Calculations on Rh2Sn on 6H-SiC(0001) with r2SCAN yield a γ_int of 0.75 J m⁻². With r2SCAN+rVV10, we obtain for a Ni(001)/SrHfO3(001) (orthorhombic perovskite structure) stack an equilibrium interface separation deq of 1.47 angstrom. Calculations on tetragonal HfO2(100) with an orthorhombic MoO3(100) overlayer with r2SCAN+rVV10 with HSE06 band edges yield a valence band discontinuity ΔEv (positive if higher in the film) of -1.78 eV and a conduction band discontinuity ΔEc (positive if higher in the film) of -4.89 eV. Calculations on a film of ZrCr2 on diamond(110) with r2SCAN with HSE06 band edges (remark: this method failed its lab check) yield a φBn of 4.00 eV and a φBp of 1.30 eV. With r2SCAN, we obtain for IrTe2 on BP(110) a γ_int of 1.71 J m⁻². Calculations on TaB2 on InAs(001) with r2SCAN yield a γ_int of 1.33 J m⁻². With r2SCAN+rVV10, we obtain for tetragonal BaHI(001) on cubic RaF2(110) a work per unit area to separate the interface into two free surfaces of 0.15 J m⁻², a minimum distance across the interface d_min of 3.72 angstrom and an interface dipole of -0.02 eV. With r2SCAN+rVV10, we obtain for P21/c Pd7Se2(10-1) on Pnma MoO3(100) (remark: this method failed a lab check: work of separation) a work per unit area to separate the interface into two free surfaces of 0.69 J m⁻².